Simulation summary

double perovskite barium ytterbium niobate by r²SCAN and HSE06 (remark: has imaginary modes) → ε_∞ 4.27, refraction index 2.07, birefringence magnitude 0.000, normal-incidence reflectance below the band gap 0.121, α_el 18.4 Å³ per formula unit, highest polar LO phonon frequency 715 1/cm